Calculated properties

Crystal & Space group & Case & Theory & Result & experiment \\
\hline
K2CdSnS4 & C2, monoclinic & (100) face, 7.1-Å-thick slab & DFT (LDA) & calculated smallest valence-to-conduction band gap at the same k-point 1.782 eV & - \\
RbH2OF & Pnma, orthorhombic & (010) face, 6.2-Å-thick slab & hybrid DFT (HSE06) & calculated smallest valence-to-conduction band gap at the same k-point 6.764 eV & - \\
CuAl2Se3I & Cm, monoclinic & - & r2SCAN+D3(BJ)-ATM & calculated smallest valence-to-conduction band gap at the same k-point 1.712 eV & - \\
InGa2Al2P5 & I-4m2 & - & hybrid DFT (HSE06) & calculated smallest valence-to-conduction band gap at the same k-point 2.082 eV & - \\
YAlN2 & Pna21, orthorhombic & (010) face, 10.5-Å-thick slab & hybrid DFT (HSE06) & calculated smallest valence-to-conduction band gap at the same k-point 3.011 eV & - \\
BaCuBi & I41md, tetragonal & (110) face, 10.0-Å-thick slab & r2SCAN+SOC & calculated smallest valence-to-conduction band gap at the same k-point 0.402 eV & - \\
HgBiAs & - & thin film exposing the (11-20) face, ca. 8 Å thick & hybrid DFT (HSE06) & calculated smallest valence-to-conduction band gap at the same k-point 1.176 eV & - \\
Ga2SnI6 & R3, rhombohedral & two-dimensional structure, 1L & HISS & calculated smallest valence-to-conduction band gap at the same k-point 3.439 eV; directionally averaged hole effective mass (harmonic mean) 2.188 m0 & - \\
LuBiO4 & P21/c, monoclinic & - & DFT (r2SCAN) & calculated smallest valence-to-conduction band gap at the same k-point 1.099 eV & - \\
ZnO & Pbca, orthorhombic & (001) face, 8.4-Å-thick slab & vdW-DF2 & calculated smallest valence-to-conduction band gap at the same k-point 1.202 eV & bulk ZnO (P63mc): band gap = 3.2 eV (bulk) \\
ordered Cd0.4Hg0.4Zn0.2S & Cm, monoclinic & - & hybrid DFT (HSE06) & calculated smallest valence-to-conduction band gap at the same k-point 1.442 eV & - \\
Ge2Bi2Se5 & P-3m1 & - & r2SCAN+rVV10 & calculated smallest valence-to-conduction band gap at the same k-point 0.598 eV & - \\